Simulation summary

[PBEsol+DMFT] tetragonal ScMo₂Al₄ in No. 139: largest screened d-shell local moment in the paramagnetic phase = 0.104 μB, max. d-shell μ_inst = 1.742 μB, quasiparticle mass enhancement = 1.093
[PBEsol+DMFT] tetragonal TaFePt₂ in No. 139, neutral V_Ta center, supercell of 36 atoms: largest screened d-shell local moment in the paramagnetic phase = 2.495 μB, max. d-shell μ_inst = 2.705 μB
[PBEsol+DMFT] orthorhombic Na₂NiGaF₇ in No. 74, Pb_Na center (site 1 of 2), 1-in-8 replacement (remark: not the ground state): largest screened d-shell local moment in the paramagnetic phase = 1.942 μB, max. d-shell μ_inst = 1.957 μB
[PBEsol+DMFT] hexagonal LaV₆Sn₆ in No. 191, Sb_Sn center (site 1 of 3), 1-in-18 replacement: largest screened d-shell local moment in the paramagnetic phase = 0.355 μB, max. d-shell μ_inst = 1.978 μB
[PBEsol+DMFT] AlVO4 in Pnc2: largest screened d-shell local moment in the paramagnetic phase = 0.040 μB, max. d-shell μ_inst = 1.449 μB
[PBEsol+DMFT] rhombohedral IrCoNi₂Al₄ in No. 166, Pd_Ir center, 1-in-4 replacement: largest screened d-shell local moment in the paramagnetic phase = 0.436 μB, max. d-shell μ_inst = 1.354 μB
[PBEsol+DMFT] tau-MnAl in No. 123, Ta_Mn center, 1-in-16 replacement: largest screened d-shell local moment in the paramagnetic phase = 2.824 μB, max. d-shell μ_inst = 3.139 μB
[PBEsol+DMFT] tetragonal MnPtPd₂ in No. 123: largest screened d-shell local moment in the paramagnetic phase = 3.961 μB, max. d-shell μ_inst = 4.062 μB
[PBEsol+DMFT] tetragonal Cs₃CoCl₅ in No. 140, Br_Cl center (next to 1 Co), 1-in-20 replacement: largest screened d-shell local moment in the paramagnetic phase = 2.882 μB, max. d-shell μ_inst = 2.903 μB
[PBEsol+DMFT] tetragonal MnAuAg in No. 107: largest screened d-shell local moment in the paramagnetic phase = 3.835 μB, max. d-shell μ_inst = 3.922 μB
[PBEsol+DMFT] tetragonal Sr₂CuO₂ClI in No. 107: largest screened d-shell local moment in the paramagnetic phase = 0.817 μB, max. d-shell μ_inst = 0.924 μB
[PBEsol+DMFT] cubic MnCoPtAl in No. 216, (110) surface plane, film 4.2 angstroms in thickness: largest screened d-shell local moment in the paramagnetic phase = 3.970 μB, max. d-shell μ_inst = 4.054 μB
[PBEsol+DMFT] orthorhombic GeCu₂O₄ in No. 70, Li_Ge center, 1-in-4 replacement (remark: not the ground state): largest screened d-shell local moment in the paramagnetic phase = 0.518 μB, max. d-shell μ_inst = 0.896 μB
[PBEsol+DMFT] monoclinic V₂Sn₂S₅Se₃ in No. 6, Ga_Sn center (next to 3 S and 3 Se), 1-in-4 replacement (remark: doubtful: the cells may differ in a second way, such as a distortion that only some of them made, so their differences needn't come from the stated change): largest screened d-shell local moment in the paramagnetic phase = 0.921 μB, max. d-shell μ_inst = 1.946 μB
[PBEsol+DMFT] MnGeO3 in C2/c (remark: not the ground state): largest screened d-shell local moment in the paramagnetic phase = 4.862 μB, max. d-shell μ_inst = 4.876 μB
[PBEsol+DMFT] monoclinic Ti₆C₅O in No. 12: largest screened d-shell local moment in the paramagnetic phase = 0.044 μB, max. d-shell μ_inst = 1.496 μB
[PBEsol+DMFT] VTe2 in P-3m1, Mn substituting for V, 1 in 9: largest screened d-shell local moment in the paramagnetic phase = 3.266 μB, max. d-shell μ_inst = 3.467 μB
[PBEsol+DMFT] RhNiCuZn in F-43m, (110) surface, 4.1 Å film: largest screened d-shell local moment in the paramagnetic phase = 0.643 μB, max. d-shell μ_inst = 1.092 μB, quasiparticle mass enhancement = 2.509
[PBEsol+DMFT] wurtzite ZnTe in No. 186, Fe_Zn center, dopant: Fe, 5.56%: largest screened d-shell local moment in the paramagnetic phase = 3.848 μB, max. d-shell μ_inst = 3.876 μB
[PBEsol+DMFT] tetragonal Ba₂FeTaO₆ in No. 123, neutral Fe_Ba center, supercell of 30 atoms (remark: not the ground state; doubtful: the run may have ended in a false, metastable or unconverged electronic or spin state): largest screened d-shell local moment in the paramagnetic phase = 4.817 μB, max. d-shell μ_inst = 4.834 μB
[PBEsol+DMFT] Ni2InTe in Pbcm, (100) surface, 7.9 Å film: largest screened d-shell local moment in the paramagnetic phase = 0.121 μB, max. d-shell μ_inst = 0.968 μB, quasiparticle mass enhancement = 1.401
[PBEsol+DMFT] tetragonal ZrTi₃Cu₂Au₆ in No. 107: largest screened d-shell local moment in the paramagnetic phase = 0.617 μB, max. d-shell μ_inst = 1.720 μB, quasiparticle mass enhancement = 1.538
[PBEsol+DMFT] rhombohedral LiFeTi₂O₆ in No. 146 (remark: not the ground state): largest screened d-shell local moment in the paramagnetic phase = 4.660 μB, max. d-shell μ_inst = 4.695 μB
[PBEsol+DMFT] gamma-TiAl in No. 123, Mg_Al center, dopant: Mg, 12.5%: largest screened d-shell local moment in the paramagnetic phase = 0.356 μB, max. d-shell μ_inst = 1.683 μB